{"compound": "carbon interstitial near the heterointerface of an amorphous Al2O3 film on amorphous InGaZn4O7", "system": "0.1 Å into the amorphous Al2O3 from interface 2, bonded to 2 O + 1 Zn at charge +3, bonded to 1 Ga + 1 O + 1 Zn at charge 0", "method": "HISS", "remark": "one site in one model; the glass itself may hold the carrier; includes a wider rearrangement of the stack; the defect moves or rebonds away from this site; the same calculation in HSE06 missed its lab check", "+3/+2 CTL referenced to the VBM of amorphous InGaZn4O7 [eV]": 0.94}
{"compound": "an O vacancy near the interface of amorphous HfO2 on amorphous InGaZn4O7", "system": "2.7 Å into the amorphous InGaZn4O7 from interface 1", "method": "HSE06", "remark": "one site in one model; one charge is only metastable; includes a wider rearrangement of the stack; an unsure charge correction; a lower structure may be missing; this method missed its lab check", "+2/+1 CTL referenced to the VBM of amorphous InGaZn4O7 [eV]": 4.50}